| Compound | Case | Functional | Remark | Result |
|---|---|---|---|---|
| α-silicon nitride | aluminum substitutional on silicon (AlSi), Wyckoff 6c, CN = 4 (N), d$_{avg}$ = 1.73 Å | DD-RSH-CAM | a lower state may be missing; this method missed its lab check on levels | 0–0 transition energy for electron capture starting from charge state 0 5.85 eV; relaxation energy for electron capture in charge state 0 1.00 eV; mean phonon energy ħω for electron capture at q = 0 90 meV; lower bound on the HR factor for electron capture at charge 0 11.1; classical barrier for electron capture by multiphonon emission at a center of charge 0 5.86 eV; peak emission energy E$_{em}$ for electron capture at charge 0 (if radiative) 4.85 eV |
| the reaction CH3C(N)NH2* → CH3C(N)NH* + H* on Al/Co-terminated CoAl(110) | - | rev-vdW-DF2 | this method missed its lab check | activation barrier relative to the adsorbed reactant 0.97 eV |
| wurtzite gallium nitride | interstitial nitrogen (N$_\text{i}$), charge 0, Cs symmetry, local vibrational mode: the 2nd highest of 4, mostly of atoms other than the defect's N | PBEsol at r²SCAN's lattice | - | ν$_{harm}$ 774 1/cm |
| reaction RuCp(CO)* → Ru(Cp)* + CO* on Ru(0001) | - | RPBE//rev-vdW-DF2 | - | activation barrier relative to the adsorbed reactant 0.13 eV |
| the gas-phase reaction Ir(acac)(CO)2 → Ir(CO)2 + acac | acac: acetylacetonato | ωB97M-V//PBE0-D3(BJ) | not checked against measurements; spin-orbit coupling is treated only roughly | ΔH$_{diss}$(298 K) of the bond 417.6 kJ/mol; Gibbs free energy of reaction at 298 K and 1 bar 355 kJ/mol; Gibbs free energy of reaction at 500 K and 1 bar 312 kJ/mol; Gibbs free energy of reaction at 700 K and 1 bar 270 kJ/mol |
| AlH2F adsorbed on Mo(110) | - | rev-vdW-DF2 | some starts fell apart, so it may be short-lived | ΔZPE_ads 0.04 eV; net atoms-in-molecules (AIM) charge of the adsorbate -0.27 e; work function change upon adsorption at one adsorbate per 1.12 nm² 0.51 eV; wavenumber of the stiffest harmonic adsorbate mode 1499 1/cm |
| lone Pt adatom at a B-type step edge on the Pt(111) surface | - | transition-state theory on RPBE with PBEsol's prefactor | the same calculation in r2SCAN+rVV10 missed its lab check on barriers; the program warned about an electronic state; the prefactor is assumed, and may be tenfold off | step-edge exchange rate per path for adatom descent at 25 °C 0.39 s⁻¹; step-edge exchange rate per path for adatom descent at 100 °C 140 s⁻¹; step-edge exchange rate per path for adatom descent at 250 °C 110000 s⁻¹; step-edge exchange rate per path for adatom descent at 400 °C 4.4e+06 s⁻¹ |
| gaseous Mo(C2H4)(CO)3 | name: tricarbonyl(ethylene)molybdenum | binary-encounter-Bethe (BEB) theory on Hartree-Fock orbitals with an ωB97M-V threshold | not checked against measurements; Hartree-Fock's electronic state may differ from DFT's | total electron-impact ionization cross section at the peak 18.6 Å²; peak position of the electron-impact ionization cross section 82 eV |
| H-terminated Si(100)-(2×1), one H per dimer atom | etch step (*Si)SiCl3 + HCl(g) → *SiH + SiCl4(g) (HCl breaking the last Si-Si back bond; once the site has reacted with 2 HCl), lateral cell area of 1.18 nm² | ωB97M-V//r²SCAN+rVV10 | not checked against measurements | adsorption energy before reaction (negative if bound) -0.17 eV |
| a-In–Ga–Zn–O with cation ratio In:Ga:Zn = 1:1:2 | Zn atom (bonded to 4 O; 3.08 Å from the defect) at an O vacancy (charge +2; the missing O was bonded to 2 Ga and 1 Zn; nearest metals Ga at 2.1 Å, Zn at 2.4 Å, Zn at 3.1 Å, Ga at 3.2 Å and Zn at 3.5 Å) | HSE06 on r²SCAN geometries | such values missed their lab check; a learned potential made the glass | ⁶⁷Zn quadrupole coupling C_Q (eQV_zz/h) -18.0 MHz |
| RuSi growth by thermal ALD on CsCl-type RuSi(110) with Ru/Si termination (RuF5 pulsed first, SiH2Cl2 second) | doses: 10 Pa for 2 s then 100 Pa for 10 s, with 5 s purges | a mean-field microkinetic model on rev-vdW-DF2 (worse than guessing on published processes) | this model missed its lab check; some by-products' volatility is assumed; saturation is unsure, as dense layers rebuild the surface; rests on which adsorbates are assumed to crowd each other; by-products leave only because the model's crowding weakens their binding; a dose's limit may be the assumed depth at some temperatures | ALD window upper limit (scan range 50–400 °C) 125 °C |
| the reaction Al(Me-amd)Cl* → Al(Me-amd)* + Cl* on Al/Sc-terminated Al3Sc(111) | Me-amd: N,N'-dimethylacetamidinate | harmonic transition-state theory on optB88-vdW//rev-vdW-DF2 | the same calculation in rev-vdW-DF2 missed its lab check on barriers | lg(k$_{fwd}$/s⁻¹) at 200 °C 9.0; lg(k$_{fwd}$/s⁻¹) at 300 °C 9.5; lg(k$_{fwd}$/s⁻¹) at 400 °C 9.9; log10 of the site-normalized backward rate constant in s⁻¹ at unit coverages, 300 °C 13.1 |
| second transition state in the aqueous cleavage of the Si-N bond of Si(NHSiH3)(OSiH3)(OH)-NHSiH3 (a cluster model of silicon oxynitride) by OH⁻ | 3 further explicit waters, etchant at 1 mol/L, associative path; at this point: H transfer | B3LYP-D4/C-PCM | - | interatomic distance r(Si-N) for the bond to the departing group 1.946 Å; abs(ν$_{imag}$) 1043 1/cm |
| O vacancy holding one H in amorphous Ga-Zn oxide (Ga:Zn = 5:1) | site-averaged, E$_{F}$ at the CBM, relative to ½O$_{2}$ and ½H$_{2}$ | HSE06 (relaxed in HSE06) | a learned potential made the glass; not checked against measurements | ΔE$_{f}$ (charge +1) 4.15 eV; ΔE$_{f}$ (charge -1) 4.28 eV |
| Hf(NMe2)4 adsorbed on W(110), with half a layer of O in threefold hollows (2×1) | coverage 0.88 per nm², reacted: split into HfC6H18N3 (on O and W) and C2H6N (on W), 1 Hf-N bond opened | rev-vdW-DF2 | not checked against measurements; other products may be lower | energy of reactive adsorption from the gas phase, negative for exothermic adsorption -2.72 eV |
| arsenic-doped silicon (Fd-3m) with a substitutional dopant concentration of 9.2×10²⁰ cm⁻³ (1.85 at.%) | periodically repeated neutral dopants, lattice constants fixed at the undoped r2SCAN values, no SOC | HSE06 on r²SCAN geometries | this method missed its lab check | electron optical effective mass 0.360 m_0; intraband plasma frequency 1.88 eV |
| OH on the (111) surface of iridium precovered with 9.7 oxygen atoms per nm² | simulation cell of 1.03 nm² in the surface plane | rev-vdW-DF2 | this method missed its lab check on clean surfaces; the layer rearranges into a higher form than its reference, and a lower one may exist; the search may have missed a lower arrangement of the layer | reaction energy of formation from gaseous H$_{2}$O and gaseous H$_{2}$ 0.70 eV; change in adsorption energy relative to the clean surface (positive = weaker binding) 0.50 eV |
| the gas-phase dissociation PH2Ph → PH2 + Ph | - | r²SCAN-D4//ωB97X-D3(BJ) | not checked against measurements | BDE at 0 K 3.20 eV |
| a single Ru adatom on Ta(110) with Ag in a quarter of its top layer | - | r²SCAN+rVV10 | not checked against measurements; the added element's arrangement is assumed | surface migration energy by the hopping mechanism, easiest direction 1.517 eV; activation barrier for atomic exchange between the adatom and the surface layer 1.569 eV |
| amorphous SiO2 with 4.1 OH per nm² | etch step (*O)3Si(OH) + H2O(g) → (*O)2Si(OH)2 + *OH (H2O breaking the Si-O back bond, with a neighbouring group of the surface as the proton's relay), at the Si that starts bonded to O at 1.59, O at 1.62, O at 1.64 and O at 1.65 Å, whose 1.65 Å bond breaks, 1.45 nm² cell | r²SCAN+rVV10 | one patch of a glass that a learned potential made; one site of one small amorphous model; the surface is metastable, as it has a lower form | final-state length of the newly formed Si–O bond 1.63 Å; length of the new O-H bond in the product (shorter of two) 0.97 Å; length of the new O-H bond in the product (longer of two) 0.98 Å |
| gas-phase dissociative electron attachment e⁻ + SnMeF3 → SnF3 + CH3⁻ | - | PBE0-D3(BJ)//ωB97X-D3(BJ) | not checked against measurements | thermochemical threshold E$_{th}$(0 K) 3.03 eV |
| wurtzite GaN with 12.5% Zn and 12.5% Si on the cation sublattice | zero stress, one Ga$_{36}$Zn$_{6}$Si$_{6}$N$_{48}$ special quasirandom structure (SQS), single-domain | DFT (LDA) | the same calculation in r2SCAN+rVV10 missed its lab check | piezoelectric charge constant d33 2.7 pm/V; piezoelectric charge constant d31 -1.5 pm/V; piezoelectric charge constant d15 -3.4 pm/V; effective d33,f of a film clamped by its substrate, along c 1.96 pm/V |
| bare C54-TiSi2(001) | etch step CH3Cl(g) → CH3 (on 1 Ti) + Cl (on 1 Ti) (CH3Cl breaking its C-Cl bond), lateral cell area of 1.57 nm² | rev-vdW-DF2//r²SCAN+rVV10 | not checked against measurements; its electronic state is in doubt; the surface is metastable, as it has a lower form | adsorption energy before reaction (negative if bound) -0.76 eV |
| gas-phase electron-impact dissociative ionization e + TiHCl → TiCl⁺ + H + 2e | - | B2GP-PLYP-D3(BJ)//ωB97X-D3(BJ) | not checked against measurements | thermochemical threshold E$_{th}$(0 K) 9.71 eV |